amorphous Si2N2O, Cl on O's site, mean over sites
functional: hybrid DFT (HSE06)
remark: this method failed its lab check in oxides; a learned potential made the glass
trap level E<sub>t</sub> − E<sub>v</sub> (+/0): 3.13 eV
trap depth E<sub>c</sub> − E<sub>t</sub> (+/0): 1.56 eV
trap level E<sub>t</sub> − E<sub>v</sub> (0/−): 2.58 eV
trap depth E<sub>c</sub> − E<sub>t</sub> (0/−): 2.11 eV
trap level E<sub>t</sub> − E<sub>v</sub> (+/−): 2.85 eV
trap depth E<sub>c</sub> − E<sub>t</sub> (+/−): 1.83 eV

amorphous Al62Si38 oxynitride with 43% N
functional: r2SCAN+rVV10
remark: a learned potential made the glass
mass per unit volume: 2.96 g cm⁻³

amorphous Na2Si2O5, Ti on Si's site, mean over sites
functional: hybrid DFT (HSE06)
remark: this method failed its lab check; a learned potential made the glass; HSE06 spreads holes too much in silica; often metastable
trap level E<sub>t</sub> − E<sub>v</sub> (−/2−): 5.59 eV
trap depth E<sub>c</sub> − E<sub>t</sub> (−/2−): -0.37 eV

glassy Ga–Ge–Si–Se (5 at.% Ga, 12 at.% Ge, 9 at.% Si and 74 at.% Se)
functional: r2SCAN+D3
remark: a learned potential made the glass
ΔE<sub>f</sub>: -0.229 eV per atom